DFT results

DD-RSH-CAM gives the titanium interstitial in MgZn7Se8 (F-43m) (chemically ordered alloy) a nearest-neighbour Ti–Se distance, charge state +3 of 2.45 Å, a nearest-neighbour Ti–Se distance, charge state +2 of 2.73 Å and a nearest-neighbour Ti–Zn distance, charge state +1 of 2.70 Å.